Calculated properties

1. FeSi-type ruthenium monosilicide: MACE-MPA-0 (machine-learned potential) shear modulus (Hill average) 115.6 GPa, Young's modulus (Hill average) 289.5 GPa, elastic constant C11 300.0 GPa, elastic constant C12 142.3 GPa, elastic constant C44 149.4 GPa
2. Ba3ZrHf2O9 (space group Cmmm): PBEsol (remark: doubtful: it includes the strain energy of another functional's geometry) formation energy -3.39 eV per atom
3. FePtPdNi (space group Pmmm), -1.2% biaxial strain in the (010) plane: BLYP net magnetic moment 1.14 μB per atom
4. ordered Ba0.5Sr0.5O (space group P4/mmm), 3 GPa: PBEsol lattice constant a 3.748 Å, lattice constant c 5.295 Å, density 5.735 g/cm³, mean distance to the nearest neighbour 2.648 Å, shortest distance from Ba to its first shell of neighbours 2.648 Å, longest distance from Ba to its first shell of neighbours 2.650 Å